First-principles data

formula  symmetry  theory  result
CsInBr₄  I-4  HSE  calculated band-gap energy 4.28 eV
RbBi₂CuSe₃S  Cmcm  r²SCAN+rVV10  bulk modulus 45 GPa
Ho₃HfN₄  Pm-3m  r²SCAN  E_f -1.98 eV atom⁻¹
Zr₃TiCo₄  Im-3m  r²SCAN  E_f -0.31 eV atom⁻¹
K₂PoI₆  P4₂/m  r²SCAN+rVV10  E_f -0.88 eV atom⁻¹
AgVF6  R-3  r²SCAN  cell volume per atom 13.9 Å³/atom
LiScZrO4  P4322  r²SCAN  E_f -3.37 eV atom⁻¹
Mn2PtS3Cl2  P-3m1  r²SCAN+rVV10  largest atomic magnetic moment 4.32 μ_B; saturation magnetization 0.00 T; energetic preference for ferromagnetism over the lowest-lying alternative ordering -71 meV per magnetic atom